Calculated properties

Q: What does PBE0-D3(BJ)/SMD//B3LYP-D4 with no outer waters give for the aqueous conversion of [Cd(C6H5O7)(OH)(H2O)]²⁻ (roughly trigonal bipyramidal, singlet, ligand bound by 1 alcohol OH and 2 carboxyl O, protonated at coordinated alcohol O) to [Cd(C6H5O7)(OH)(H2O)2]²⁻ (trigonal bipyramidal, singlet, ligand bound by 1 alcohol OH and 1 carboxyl O, protonated at coordinated alcohol O) (balanced by liquid water; ligand, in any protonation state: citrate) (remark: not checked against measurements)?
A: The standard Gibbs energy change at 25 °C is 17.5 kJ/mol.

Task: estimate the ωB97M-V/SMD//B3LYP-D4 with 12 explicit outer waters and a learned potential's vibrations result for the aqueous conversion of [V(C6H4O2)(H2O)4]⁺ (octahedral, triplet, ligand bound by 2 phenolic O) to [V(C6H5O2)(OH)(H2O)3]⁺ (octahedral, triplet, ligand bound by 1 phenolic O and 1 phenolic OH, protonated at coordinated phenolic O) (balanced by liquid water; ligand, in any protonation state: catecholate) (remark: not checked against measurements; unsure by about 10 kJ/mol).
Answer: standard Gibbs energy change at 25 °C 34.0 kJ/mol

Q: What does ωB97M-V/SMD//B3LYP-D4 with no outer waters give for the aqueous conversion of [Ti(C6H6O7)(OH)(H2O)2] (distorted octahedral, doublet, ligand bound by 1 alcohol OH and 2 carboxyl O, protonated at carboxyl O and coordinated alcohol O) to [Ti(C6H5O7)(H2O)3] (octahedral, doublet, ligand bound by 1 alcohol O and 2 carboxyl O, protonated at carboxyl O) (balanced by liquid water; ligand, in any protonation state: citrate) (remark: not checked against measurements)?
A: The standard Gibbs energy change at 25 °C is 0.1 kJ/mol.

Task: estimate the PBE0-D3(BJ)/SMD//B3LYP-D4 with no outer waters result for the aqueous conversion of [Zr(C4H4O5)(OH)2(H2O)2] (distorted pentagonal bipyramidal, singlet, ligand bound by 1 alcohol OH and 2 carboxyl O, protonated at coordinated alcohol O) to [Zr(C4H4O5)(OH)2(H2O)] (octahedral, singlet, ligand bound by 1 alcohol OH and 2 carboxyl O, protonated at coordinated alcohol O) (balanced by liquid water; ligand, in any protonation state: L-malate) (remark: not checked against measurements).
Answer: standard Gibbs energy change at 25 °C -5.6 kJ/mol